Calculated properties

With r2SCAN+U+rVV10, we obtain for Cl$_{6}$PbSnV (P$\bar{3}$1c, no. 163) a saturation magnetisation μ_0M_s of 0.14 T.
With r2SCAN, we obtain for LiTlPbF6 (P312) an average Bader volume per Li atom of 3.0 Å³, an average Bader volume per Tl atom of 15.2 Å³, an average Bader volume per Pb atom of 22.4 Å³ and an average Bader volume per F atom of 16.1 Å³.
Calculations on GeRhZr$_{4}$ (I422, no. 97) with r2SCAN yield a hyperbolic bandwidth of 0.00 eV and a mean imaginary dielectric constant ε₂ due to interband transitions at wavelengths of 800 to 2500 nm of 54.
With HSE06, we obtain for K4Ti4OBr12 (C2/m) a max. abs. magnetic moment per Ti atom (within atomic spheres) of 0.94 Bohr magnetons.
Calculations on rubidium tetraborate (P$\bar{1}$, no. 2) with r2SCAN yield an effective mass of holes at an angle of 17° to [1$\bar{1}$0] of 6.9 m_0 and an effective mass of holes at an angle of 6° to [110] of 19 m_0.
With r2SCAN, we obtain for C7H10S2 (Fdd2) a r2SCAN gap without SOC of 3.74 eV.
Calculations on In$_{3}$Ir$_{2}$Y$_{2}$Zr (Amm2, no. 38) with r2SCAN yield a N(E$_{F}$) with SOC of 0.54 per eV per atom.
With r2SCAN, we obtain for Ca$_{2}$GeSi$_{2}$ (C2/m, no. 12) a CIELAB lightness L* of 69, an a* (CIELAB colour) of 3, a CIELAB yellow-blue coordinate b* of -3 and a metric chroma C*$_{ab}$ of 4.
With r2SCAN, we obtain for CaGaGePd$_{2}$ (P4/nmm, no. 129) an unscreened Drude plasma energy of 5.61 eV, a minimum unscreened plasma energy over polarizations of 4.91 eV, an energy of the lowest-lying plasmon of 13.09 eV, a plasmonic figure of merit −ε′/ε″ at 633 nm of 1.2, a solar absorptance α$_{s}$ (opaque) of 28 % and a light transmittance τ$_{v}$ of a 10 nm layer of 44 %.
Calculations on CuInPdZn (F$\bar{4}$3m, no. 216) with r2SCAN yield an imaginary part of the dielectric constant due to interband transitions at 0.5 eV of 2.9, an imaginary part of the dielectric constant due to interband transitions at 0.75 eV of 1.0, an imaginary part of the dielectric constant due to interband transitions at 1 eV of 0.60, an imaginary part of the dielectric constant due to interband transitions at 1.25 eV of 0.42, an imaginary part of the dielectric constant due to interband transitions at 1.5 eV of 0.34 and an imaginary part of the dielectric constant due to interband transitions at 2 eV of 0.74.
With r2SCAN+U, we obtain for Bi2MnFeO6 (P1) a shear modulus μ of 51.6 GPa, a Young modulus of 132 GPa, a ν of 0.28, a density of 8.24 g/cm^3, a B of 91.1 GPa and a universal anisotropy index A^U of 1.1.
With r2SCAN, we obtain for Ir$_{2}$NbRh$_{6}$ (C2/m, no. 12) a worst-axis resistivity scaling figure of merit ρ$_{0}$ × λ of 11.0 ×10⁻¹⁶ Ω m².